At the r2SCAN on HSE06 geometries level, an As vacancy in zinc-blende gallium(III) arsenide (charge +2, spin 1/2, about C3v symmetry, nucleus: As with 4 Ga at 2.45 to 2.46 Å, 6.02 Å from the atom with the most spin, mean of 3 alike) (remark: this charge is never the stable one; the isotropic part lacks core polarization; in a test radical the isotropic part was over 25% off the all-electron value) shows an isotropic ⁷⁵As hyperfine coupling a of 10.2 MHz and an axial ⁷⁵As hyperfine coupling b (A∥ = a + 2b) of 3.20 MHz.